Simulation summary

Calculations on Fe3Cr5Mn3Si5 (space group R3m) with r2SCAN (remark: doubtful) yield a density of states N(E) averaged over approximately EF ± 0.4 eV of 0.422 states/eV per atom, a spin polarisation near the Fermi level of -75.54 % and a maximum local spin moment of 3.236 μB.
Calculations on a neutral Ti vacancy in VTiO4 (space group Pmc2_1) (24 atoms/cell) with r2SCAN yield an average outward breathing displacement of the defect's nearest neighbours of 0.239 Å and a greatest distance moved by any host atom of 0.664 Å.
Calculations on a two-dimensional crystal of SbS2 (space group C2/m) (N = 2 layers) with r2SCAN+D3(BJ) (remark: doubtful) yield an EA of 3.8 eV.
Calculations on Rh2Ti2Y(100) surface (space group I4/mmm) (t_film = 4.2 Å) with PET-OMAD-S (machine-learned potential) yield a surface energy γ of 1.6 J m⁻².
Calculations on Ir at the Au position in A15 AuTa3 (space group Pm-3n) (1/8 substitution) with BLYP yield a density of states N(E) averaged over approximately EF ± 0.4 eV of 1.056 states/eV per atom.
Calculations on Al6PdLa2(10-10) surface (space group P-3m1) (t_film = 21.0 Å) with r2SCAN+SOC (remark: doubtful: it includes the strain energy of another functional's geometry) yield a surface energy γ of 1.0 J m⁻².
With HISS, we obtain for CoTi(100) surface (space group Pnma) (t_film = 13.0 Å) a density of states N(E) averaged over approximately EF ± 0.2 eV of 0.469 states/eV per atom.
With HSE06, we obtain for a neutral As vacancy (next to 3 Al and 3 In) in AlIn3As4 (space group R-3m) (supercell size: 32 atoms, reference: pure elements) (remark: doubtful: it includes the strain energy of another functional's geometry) a ΔEf of 0.2 eV.
Calculations on GaYN2(11-20) surface (space group P3m1) (t_film = 7.0 Å) with r2SCAN yield a surface energy γ of 0.9 J m⁻².
Calculations on Ti substituting for Y (site 2 of 4) in Y6PdNi (space group Pmc21) (1 in 24) with r2SCAN+rVV10 (remark: doubtful: the cells may be in different spin or electronic states, so their differences needn't come from the stated change) yield a ΔE_sub of 0.9 eV.
With SevenNet-l3i5 (machine-learned potential), we obtain for vanadium at the W position in MoW2Ta2 (space group R-3m) (1/14 substitution) a ΔE_sub of 0.2 eV.
Calculations on Pt3YAs(100) surface (space group I4mm) (t_film = 10.0 Å) with r2SCAN yield a surface energy γ of 1.5 J m⁻².
With PBEsol, we obtain for BiAgBaTe3(010) surface (space group P2_1/m) (t_film = 9.0 Å) a surface energy γ of 0.4 J m⁻².
With HSE06, we obtain for HgCd2SSe2(010) surface (space group Cmc2_1) (t_film = 11.0 Å) an ionisation energy of 6.2 eV.
With MS-PBEl, we obtain for Sc3Ga (space group Pm-3m) (remark: doubtful: it includes the strain energy of another functional's geometry) a formation energy per atom of -0.3 eV/atom.
With r2SCAN, we obtain for K2HSBr (space group P2_1/m) a formation energy per atom of -1.4 eV/atom.